r²SCAN+rVV10 predicts that a neutral zinc monovacancy in sphalerite TeZn (Zn-rich) has an E_f of 2.51 eV.

r²SCAN gives a neutral oxygen monovacancy in AlB2InO6 [R32] (O-rich) an E_f of 5.61 eV.

r²SCAN gives a neutral copper monovacancy in Cu3KS4W [P2_1] (Cu-rich) an E_f of 1.02 eV.

r²SCAN gives a neutral selenium monovacancy in BiLi7Se2 [C2/m] (Se-rich) an E_f of 4.78 eV.

r²SCAN predicts that a neutral nitrogen monovacancy in N12Nb7Ti [Pm] (N-rich) has an E_f of 0.26 eV.

r²SCAN+rVV10 predicts that a neutral aluminum monovacancy in AlTe [C2/m] (Al-rich) has an E_f of 1.69 eV.

r²SCAN predicts that a neutral Hf vacancy in Hf2Sb [I4/mmm] (Hf-rich) has an E_f of 1.01 eV.

r²SCAN gives a neutral O vacancy in Sr8NiFe6RhO24 [Pm-3m] (O-rich) an E_f of 0.87 eV.

r²SCAN gives a neutral oxygen monovacancy in Ca2O10PbSi2Sn [P-1] (O-rich) an E_f of 1.52 eV.

r²SCAN+rVV10 gives a neutral silver monovacancy in AgBi2Ca [P4/nmm] (Ag-rich) an E_f of 0.49 eV.

r²SCAN+rVV10 predicts that a neutral Se vacancy in Cu2ZnSnTe3Se [Cm] (Se-rich) has an E_f of 2.27 eV.

r²SCAN+U predicts that a neutral As vacancy in VAs2O5 [C2/c] (As-rich) has an E_f of 2.55 eV.

r²SCAN+rVV10 predicts that a neutral bismuth monovacancy in BiNaS2 [R-3m] (Bi-rich) has an E_f of 4.19 eV.

r²SCAN+rVV10 gives a neutral mercury monovacancy in Br6Hg7P4Sn [P2_13] (Hg-rich) an E_f of 1.55 eV.

r²SCAN predicts that a neutral cadmium monovacancy in Cd3HgO4 [Pmn2_1] (Cd-rich) has an E_f of 5.11 eV.

r²SCAN predicts that a neutral nitrogen monovacancy in N4Ti6Zn [Cmcm] (N-rich) has an E_f of 3.77 eV.